DFT results

compound; space group; method; remark; frequency of the lowest Γ-point optical mode (negative values denote imaginary frequencies) [cm^-1]
Co2Pd2Ni; I4mm, tetragonal; EAM (force field); -; 97.72
Co2Pd2Ni5; C2/m, monoclinic; DFT-PBEsol; -; 145.9
Ag2SnS2Se; Cmc21, orthorhombic; DFT-PBEsol; -; 25.30
Ca2YAg; P4mm; DFT-PBEsol; -; 86.71
SrMgPd4Sn2; R-3m; MACE-MPA-0 (machine-learned potential); -; 51.21
SrGeV2O8; C2/m, monoclinic; PET-OMat-S (machine-learned potential); -; 46.94
Zr3S2Se4; C2/m, monoclinic; SevenNet-0+D3(BJ) (machine-learned potential); -; 49.66
ScHfCu; P4/nmm; N12; -; 78.81
Fe3Al2; Fdd2; DFT-PBEsol; -; 63.38
W3Mo2Ni; Amm2, orthorhombic; DFT-PBEsol; -; 74.23
ordered Hg0.6Zn0.4Te; C2, monoclinic; Stillinger-Weber (force field); -; 54.48
YTaAl; P4/nmm, tetragonal; DFT-PBEsol; -; 106.1
scandium(III) selenide; R-3m, rhombohedral; rVV10; -; 61.15
Tl2Cu2GeTe4; Fmm2, orthorhombic; DFT-PBEsol; -; 22.53
VZrCN; R-3m, rhombohedral; DFT-PBEsol; -; 98.34
Au4Ag3Al; P4/mmm; EAM (force field); doubtful: it relaxed to a cell whose proportions differ from the given one's by over 8%; 32.74
YCo2Ga2; I4/mmm, tetragonal; DFT-PBEsol; -; 111.4
Cu5GaAl2; I4/mmm, tetragonal; PET-OMAD-S (machine-learned potential); -; -33.36
Ag2SnSe2Te; Cmc21, orthorhombic; DFT-PBEsol; -; 20.33
MnCoNi2; I4/mmm, tetragonal; MEAM (force field); -; 197.3
BaCa2Mg2In2; R-3m, rhombohedral; DFT-PBEsol; -; 59.61
Cs2GeCl4Br2; I4/mmm, tetragonal; PET-OMAD-S (machine-learned potential); -; 41.39
VPd; Pnma; MEAM (force field); -; 78.94
CsMnVCl6; P312; MACE-MPA-0 (machine-learned potential); -; 42.59
Au2In; Cmc21, orthorhombic; DFT-PBEsol; -; 38.42
ordered NaBr0.2I0.8; I4/mmm, tetragonal; PET-MAD-S 1.6 (machine-learned potential); -; 30.39
Sc2Pd2Sn; P4/mbm; PET-OMAD-S (machine-learned potential); -; 73.48
V2WB6; P6/mmm, hexagonal; MACE-MPA-0 (machine-learned potential); -; 172.8
Tl2PdClBr3; Amm2; PET-OMat-S (machine-learned potential); -; 24.87
YAuO2; R-3m, rhombohedral; DFT-PBEsol; -; 95.07
Ag2Zn3Ga2; C2/m; PET-OMat-S (machine-learned potential); doubtful: it relaxed to a cell whose proportions differ from the given one's by over 8%; 67.67
Ti2TaCo3; P4/mmm, tetragonal; DFT-PBEsol; -; 87.22